Simulation summary

Ag2CsBr2Cl (space group No. 40) by SevenNet-l3i5 (machine-learned potential) → bulk modulus 9 GPa
intermetallic Hf5Pd3 (space group No. 123) by PBEsol → bulk modulus 147 GPa
titanium silicide (Ti8Si) (space group No. 139) by PET-OMat-S (machine-learned potential) → bulk modulus 114 GPa
intermetallic Mg2ZrIr3 (space group No. 65) by PBEsol → bulk modulus 176 GPa
Zn4STe2Se (space group No. 6) by Stillinger-Weber (force field) → bulk modulus 80 GPa
NiYGeSi (space group No. 63) by PET-OMat-S (machine-learned potential) → bulk modulus 108 GPa
intermetallic La2Pt6Zn (space group No. 164) by PET-OMAD-S (machine-learned potential) → bulk modulus 147 GPa
intermetallic Ir4Rh3 (space group No. 139) by MACE-MPA-0 (machine-learned potential) → bulk modulus 370 GPa
intermetallic Y2PtAg (space group No. 123) by PBEsol → bulk modulus 94 GPa
tantalum molybdenum chromium nitride (Ta2Mo3CrN6) (space group No. 12) by PET-OMat-S (machine-learned potential) → bulk modulus 326 GPa
Sr7Ca3 (space group C2/m) by HSE06 → bulk modulus 13 GPa
YAgSnPbS4 (space group P2/m) by BEEF-vdW → bulk modulus 57 GPa